DFT results

Calculations on the band of the torsion of CH3 bonded to N (mixed with the skeletal bend at Hf bonded to three N and O; 2 modes per cell) at the reacting site after the step O-H* + Hf(NMe2)4 → O-Hf(NMe2)3* + HNMe2 on OH/H-terminated Ge(100)-(2×1) (one of each per dimer, all OH on the same side of the dimer row) (1.3 nm² surface cell) with rev-vdW-DF2 (remark: the product may have lower forms) yield an intensity-weighted mean harmonic frequency of 283 1/cm. Calculations on the band of the scissor of NH2 bonded to Si (one mode per cell) at the reacting site before the step N-HfCl3* + NH3 → N-HfCl2(NH2)* + HCl (earlier: HfCl4 binds at N-H and loses Cl as HCl) on β-Si3N4(0001) with 6.0 NH2 and 6.0 NH per nm² (1.5 nm² cell) with DFT-PBEsol (remark: such values missed their lab check in r2SCAN+rVV10) yield a harmonic frequency of 1475 1/cm.